DFT results

Q: What does HSE06 give for the (100) surface of VW8 in I4/mmm (4.7 Å film)?
A: The E_vac − EF is 3.8 eV.

Task: estimate the r2SCAN result for NbRb2Cl6(111) in Fm-3m (slab thickness = 23.0 Å).
Answer: E_vac − EF 4.0 eV

Q: What does r2SCAN+D3(BJ) give for Zr3GeO(110) in Cmcm (slab thickness = 6.7 Å)?
A: The E_vac − EF is 3.5 eV.

Task: estimate the BEEF-vdW result for the (010) surface of MoRuGe4 in P21/m (5.2 Å film).
Answer: E_vac − EF 4.7 eV

Q: What does HSE06 give for a film with its surfaces parallel to the (010) planes of Fe2C (≈10 Å thick, Fe → Mn substitution at the outermost Fe sites) (remark: doubtful)?
A: The E_vac − EF is 4.4 eV.

Task: estimate the r2SCAN+SOC result for BiPt2Y2(100) in P4/mbm (slab thickness = 15.8 Å).
Answer: E_vac − EF 3.3 eV

Task: estimate the PBEsol result for Zn2Zr3O(001) in P4132 (slab thickness = 3.6 Å).
Answer: E_vac − EF 3.5 eV

Task: estimate the optB88-vdW result for FeZr2Si2(100) in P4/mbm (slab thickness = 9.2 Å).
Answer: E_vac − EF 3.6 eV

Q: What does PBEsol give for the (11-20) surface of CaPdCuZn in R3m (8.5 Å film)?
A: The E_vac − EF is 3.9 eV.

Task: estimate the PBEsol result for PuSbTe(100) in P4/nmm (slab thickness = 10.7 Å).
Answer: E_vac − EF 4.2 eV

Task: estimate the r2SCAN-L result for ZnMgSr(11-20) in P-6m2 (slab thickness = 12.0 Å).
Answer: E_vac − EF 3.1 eV

Task: estimate the r2SCAN result for a (0001) film of Zr2CuZn6 (about 11 Å thick (on the ordered crystal's own axes), with Ag for the outermost Zn).
Answer: E_vac − EF 4.4 eV

Q: What does HISS give for Cu2YCaGe2(11-20) in P-3m1 (slab thickness = 8.4 Å)?
A: The E_vac − EF is 4.1 eV.

Task: estimate the HSE06 result for Sn6PdPt2(10-10) in P-3m1 (slab thickness = 7.9 Å).
Answer: E_vac − EF 4.4 eV

Q: What does r2SCAN give for the (001) surface of LaIrAl2 in Cmcm (11.0 Å film)?
A: The E_vac − EF is 3.8 eV.

Q: What does AM05 give for a (11-20) film of Zr2Zn2GaAl (about 8 Å thick, with Sn for the outermost Al)?
A: The E_vac − EF is 4.1 eV.

Q: What does vdW-DF give for the (110) surface of La2CoPtGe4 in Amm2 (4.6 Å film)?
A: The E_vac − EF is 3.4 eV.

Q: What does vdW-DF-C09 give for Cu4Ni3Hf2(001) in C2/m (slab thickness = 12.0 Å)?
A: The E_vac − EF is 4.7 eV.

Q: What does HSE06 give for the (100) surface of La2Ag2O5 in C2/m (18.4 Å film) (remark: doubtful)?
A: The E_vac − EF is 4.8 eV.

Q: What does PBEsol give for Al3Ir(110) in Pnma (slab thickness = 7.8 Å)?
A: The E_vac − EF is 4.4 eV.

Task: estimate the HISS result for Al5Ru6Mo(001) in Immm (slab thickness = 12.7 Å).
Answer: E_vac − EF 4.8 eV

Q: What does r2SCAN give for the (10-10) surface of Pt3Cu in R-3m (6.3 Å film)?
A: The E_vac − EF is 5.6 eV.

Q: What does r2SCAN give for Sc2SiS(11-20) in R-3m (slab thickness = 9.2 Å)?
A: The E_vac − EF is 4.1 eV.

Q: What does PBEsol give for Ga3NiRu2Zr3(10-10) in P-62m (slab thickness = 18.4 Å)?
A: The E_vac − EF is 4.0 eV.

Task: estimate the HSE12s result for Mo6W3Nb(010) in P21/m (slab thickness = 6.7 Å).
Answer: E_vac − EF 4.8 eV

Q: What does HSE06 give for ordered Zr0.5Ti1.5CS(11-20) in P3m1 (slab thickness = 4.8 Å)?
A: The E_vac − EF is 3.5 eV.

Q: What does r2SCAN give for Al6CuRu2(100) in C2/m (slab thickness = 16.7 Å)?
A: The E_vac − EF is 4.0 eV.

Q: What does HSE06 give for Ag2RuSc3(110) in P4/mmm (slab thickness = 9.2 Å)?
A: The E_vac − EF is 3.7 eV.

Q: What does r2SCAN+SOC give for ScBaAs(101) in P4/nmm (slab thickness = 15.9 Å)?
A: The E_vac − EF is 2.3 eV.

Task: estimate the r2SCAN result for Sn2Sc6O(0001) in P-3m1 (slab thickness = 15.3 Å).
Answer: E_vac − EF 3.8 eV

Q: What does r2SCAN+rVV10 give for the (110) surface of V5Mo3 in P4/mmm (4.3 Å film)?
A: The E_vac − EF is 4.7 eV.

Q: What does HSE06 give for a 2D form of TlOsOCl4?
A: The E_vac − EF is 7.0 eV.